Simulation summary

We ran ωB97M-V//r²SCAN+rVV10 on PCl3 adsorbed on α-cristobalite SiO2(101) with 2.4 OSiMe3 and 2.4 OH per nm² (coverage 0.61 per nm², intact) (remark: not checked against measurements; distant slab atoms move, so it may depend on the cell's size; one of several forms of this termination) and found that its ΔE$_{ads}$ (negative means binding) is -0.45 eV.